DFT results

Within N12, ordered In0.75Al0.25As0.5Sb0.5 (space group Pmm2, no. 25) is found to have an E_form of -0.09 eV per atom.

Within PBEsol, silver indium aluminum selenide (Ag3InAl2Se6) (space group I-42d, no. 122) is found to have an E_form of -0.50 eV per atom.

Within PBEsol, Li3MgMo2Pd18 intermetallic (space group I4mm, no. 107) is found to have an E_form of -0.23 eV per atom.

Within PBEsol, SrCu2SiTe4 (space group I222, no. 23) is found to have an E_form of -0.39 eV per atom.

lithium aluminate (space group R3m, no. 160) was studied in vdW-DF2, where its E_form equals -2.91 eV per atom. In experiments on LiAlO2 (γ, P41212), the formation enthalpy is -3.0799 eV/atom (298.15 K, solution calorimetry).

MnFe2CoNi (space group Fmm2) was studied in vdW-DF2 (remark: doubtful: it includes the strain energy of another functional's geometry), where its E_form equals 0.14 eV per atom.

strontium calcium indium arsenide (Sr2CaIn2As4) (space group C2/m, no. 12) was studied in PBEsol, where its E_form equals -0.80 eV per atom.

NiAs-type chromium monotelluride (space group P63/mmc, no. 194) was studied in MACE-MPA-0 (machine-learned potential), where its E_form equals -0.06 eV per atom.